Calculated properties

compound & space group & system & functional & net unpaired spin inside the atomic Voronoi polyhedron [electrons] & N$_{d}$↑ − N$_{d}$↓ in the atom's PAW sphere [electrons] \\
\hline
monoclinic HfO2 & P21/c & Ta on Hf's site next to interstitial H, charge -1, spin 1/2, about C1 symmetry, nucleus: Hf with 7 O at 2.01 to 2.28 Å, 3.9 Å from the atom with the most spin & HSE06 & 0.007 & 0.007 \\